The (10-10) surface of W2Mo (space group P-3m1) (3.9 Å film) was studied in DFT-LDA (remark: doubtful: it includes the strain energy of another functional's geometry), where its surface energy γ equals 4.0 J m-2.
Within r²SCAN, the (110) surface plane of rock-salt InN (space group Fm-3m) (slab thickness = 11.5 Å) is found to have a surface energy γ of 1.8 J m-2.
The (001) surface plane of Mn1 Se1 (space group Fm-3m) (slab thickness = 10.5 Å) was studied in GGA-PBEsol (remark: not the ground state), where its surface energy γ equals 0.4 J m-2.
The (111) surface plane of L12 PdAu3 (space group Pm-3m) (slab thickness = 4.7 Å) was studied in GGA-PBEsol, where its surface energy γ equals 1.2 J m-2.
The (11-20) surface plane of Au1 Ga1 Li4 Mg2 (space group R3m) (slab thickness = 4.6 Å) was studied in GGA-PBE, where its surface energy γ equals 0.7 J m-2.
Within DFT-LDA, the (010) surface plane of ordered In0.5Ga0.5As (space group Cm) (slab thickness = 8.4 Å) (remark: doubtful: it includes the strain energy of another functional's geometry) is found to have a surface energy γ of 0.7 J m-2.
Within GGA-PBEsol, the (10-10) surface plane of L11 NiCu (slab thickness = 3.6 Å) is found to have a surface energy γ of 2.4 J m-2.
Within GGA-PBEsol, the (010) surface plane of ordered Hf0.5Ti0.5O2 (space group Pc) (slab thickness = 5.3 Å) is found to have a surface energy γ of 0.7 J m-2.
The (010) surface of PdIn2 (space group I4/mmm) (3.7 Å film) was studied in r²SCAN, where its surface energy γ equals 0.7 J m-2.
Within r²SCAN, the (111) surface of Mg2Pb (space group Fm-3m) (12.0 Å film) (remark: doubtful: it includes the strain energy of another functional's geometry) is found to have a surface energy γ of 0.5 J m-2.
Within GGA-PBE, the (110) surface plane of Cd1 Mg2 O3 (space group I4/mmm) (slab thickness = 6.7 Å) (remark: doubtful: it includes the strain energy of another functional's geometry) is found to have a surface energy γ of 0.4 J m-2.
The (100) surface of NiIrSi2 (space group Pmn21) (3.4 Å film) was studied in r²SCAN, where its surface energy γ equals 2.0 J m-2.
Within GGA-PBE, the (010) surface of Ta2VC3 (space group Immm) (10.9 Å film) (remark: doubtful: it includes the strain energy of another functional's geometry) is found to have a surface energy γ of 1.5 J m-2.
The (110) surface plane of Mg1 N2 Ta1 (space group P4/mmm) (slab thickness = 4.4 Å) was studied in PET-OMAD-S (machine-learned potential), where its surface energy γ equals 1.1 J m-2.
Within PET-OMat-S (machine-learned potential), the (001) surface plane of cotunnite-type BaCl2 (slab thickness = 4.7 Å) is found to have a surface energy γ of 0.1 J m-2.
The (110) surface of Mo2Cr (space group I4/mmm) (8.7 Å film) was studied in GGA-PBE (remark: doubtful), where its surface energy γ equals 2.8 J m-2.
Within PET-OMat-S (machine-learned potential), the (001) surface plane of B1 PbTe (slab thickness = 19.7 Å) is found to have a surface energy γ of 0.1 J m-2.
Within r²SCAN, the (010) surface plane of ordered NbAs0.5P0.5 (space group Imm2) (slab thickness = 3.4 Å) (remark: doubtful: it includes the strain energy of another functional's geometry) is found to have a surface energy γ of 1.9 J m-2.
Within PET-MAD-S 1.6 (machine-learned potential), the (001) surface plane of Pt1 Si1 Sr1 (space group P213) (slab thickness = 12.9 Å) is found to have a surface energy γ of 1.2 J m-2.
The (010) surface plane of Ag1 Cu1 S1 (space group Cmcm) (slab thickness = 10.1 Å) was studied in vdW-DF-cx (remark: doubtful: it includes the strain energy of another functional's geometry), where its surface energy γ equals 0.7 J m-2.
Within r²SCAN+rVV10, the (100) surface plane of Pd2 Sb2 Y1 (space group P4/nmm) (slab thickness = 8.9 Å) (remark: doubtful: it includes the strain energy of another functional's geometry) is found to have a surface energy γ of 0.9 J m-2.
Within MACE-MPA-0 (machine-learned potential), the (100) surface plane of As2 Cu1 Gd1 (space group P4/nmm) (slab thickness = 3.9 Å) is found to have a surface energy γ of 0.8 J m-2.
Within GGA-PBE, the (10-10) surface plane of N3 Sc2 Y1 (space group P-3m1) (slab thickness = 8.5 Å) (remark: doubtful: it includes the strain energy of another functional's geometry) is found to have a surface energy γ of 3.0 J m-2.
The (100) surface plane of Co1 Hf1 Ni1 Si2 (space group I-4m2) (slab thickness = 3.7 Å) was studied in PET-OMat-S (machine-learned potential), where its surface energy γ equals 2.1 J m-2.